First-principles data

DFT-r2SCAN predicts that ZrRhAs (space group F-43m) has a mean atoms-in-molecules (AIM) charge on Zr of 1.71 e, a mean atoms-in-molecules (AIM) charge on Rh of -1.01 e and a mean atoms-in-molecules (AIM) charge on As of -0.70 e.
r2SCAN+U+rVV10 predicts that K₂Mo₂O₅(C₂O₄)₂·2H₂O (space group #14) has a mean atoms-in-molecules (AIM) charge on K of 0.90 e, a mean atoms-in-molecules (AIM) charge on Mo of 2.83 e, a mean atoms-in-molecules (AIM) charge on H of 0.65 e, a mean atoms-in-molecules (AIM) charge on C of 1.74 e and a mean atoms-in-molecules (AIM) charge on O of -1.14 e.
DFT-r2SCAN predicts that YZrNi₂ (space group #11) has a mean atoms-in-molecules (AIM) charge on Y of 1.52 e, a mean atoms-in-molecules (AIM) charge on Zr of 1.35 e and a mean atoms-in-molecules (AIM) charge on Ni of -1.43 e.
r2SCAN+rVV10 predicts that TlSn2Br5 (space group I4/mcm) has a mean atoms-in-molecules (AIM) charge on Tl of 0.72 e, a mean atoms-in-molecules (AIM) charge on Sn of 1.18 e and a mean atoms-in-molecules (AIM) charge on Br of -0.62 e.